| formula | symmetry | case | theory | result |
|---|---|---|---|---|
| rhombohedral Ga1 In2 N5 Sc2 | R3m, #160 | uniaxial [0001] strain of +2% | DFT-PBEsol | mean transverse normal strain -0.371 % |
| hexagonal Mg3 S4 Zn1 | P-6m2, #187 | - | PBE+D4 | formation energy from the elements -1.3 eV atom⁻¹ |
| tetragonal C1 N5 Nb3 Ta3 | P4mm, #99 | - | DFT-r2SCAN | cell volume per atom 11 Å³/atom |
| Mo1 S4 W1 | - | sheet | DFT-HSE06 | CBM depth below vacuum 3.9 eV |